V2MoO8 (Pmn21), no spin; r2SCAN+U; formation enthalpy: -2.1 eV/atom
monoclinic Co₃ZrGe₂ (C2/m); r2SCAN meta-GGA; G-modulus: 74 GPa; Young's modulus E: 191 GPa
monoclinic SnPd₃O₈ (P2₁/c); r2SCAN meta-GGA; formation enthalpy: -0.8 eV/atom
La2BiO2 (Ibam), temperature: 300, bands: hse06, doping: 20; Boltzmann transport with scattering in proportion to the density of states (r2SCAN's bands fitted to HSE06's, with spin-orbit coupling); n-type Seebeck coefficient S (n = 10²⁰ cm⁻³, T = 300 K, scattering rate ∝ DOS): -50 uV/K; thermoelectric power for 10²⁰ holes/cm³ at 300 K in the DOS scattering model: 133 uV/K
monoclinic Ir₂RhNi₂ (C2/m); r2SCAN meta-GGA; largest atomic magnetic moment: 0.63 μB; magnetization: 0.25 T; spin polarization ratio at the Fermi energy (absolute value): 4 %; ferromagnetic stabilization energy relative to the lowest competing magnetic order: 10 meV per magnetic atom
orthorhombic NaK₂PO₄ (Pnma); r2SCAN, of the electrons alone, at long wavelengths; optical birefringence: 0.013; index of refraction (n): 1.524
monoclinic Nb₅C₄N (C2/m); PBEsol with the coupling to phonons; Sommerfeld constant γ: 17.62 mJ/(mol K²)
orthorhombic InTlF₆ (Pmn2₁); DD-r2SCANH with spin-orbit coupling; calculated band gap: 6.2 eV